formula & system & theory & product-state length of the newly formed H–N bond [Å] \\
\hline
bare TiN(100) surface & reaction Co(iPr-amd)2 → C16H33CoN4* + H* (by C-H scission, with the H going to the surface's N; Co(iPr-amd)2 = bis(N,N'-diisopropylacetamidinato)cobalt), surface cell area 1.78 nm² & r2SCAN+rVV10 & 1.07 \\